{"compound": "4H-silicon carbide", "system": "O–O complex (O_i–O_i), 4H polytype, charge +1, spin 1/2, about Cs symmetry, nucleus: C with 4 Si at 1.86 to 1.93 Å, 2.93 Å from the atom with the most spin", "method": "DFT-HSE06", "remark": "this charge is never the stable one", "A_iso(¹³C) [MHz]": 13.2, "dipolar ¹³C hyperfine coupling constant T (A∥ = a_iso + 2T) [MHz]": 2.48, "net spin within the atom's Voronoi cell [electrons]": 0.023, "s-orbital spin population in the atom's PAW sphere [electrons]": 0.002, "PAW-sphere p spin population of the atom [electrons]": 0.010}